At the ωB97M-V//ωB97X-D3(BJ) level, the gas-phase dissociative ionization e⁻ + ZrEt → Zr + C2H5⁺ + 2 e⁻ (remark: not checked against measurements; a ground state's spin is unsure; an atom's spin-orbit lowering may be too small) shows a 0 K thermochemical limit for the reaction of 10.33 eV.

At the B2GP-PLYP-D3(BJ)//ωB97X-D3(BJ) level, the Se(OH)⁺ + O + 2e⁻ channel in electron ionization of gaseous SeO(OH) (remark: not checked against measurements) shows a 0 K thermochemical limit for the reaction of 13.15 eV.